Sc<sub>4</sub>SnGeN [Cmcm] was studied in HSE03 (remark: doubtful: it includes the strain energy of another functional's geometry), where its formation energy referenced to the I4/mmm phases of Sc<sub>4</sub>Sn<sub>2</sub>N and Sc<sub>4</sub>Ge<sub>2</sub>N equals 17.32 meV/atom.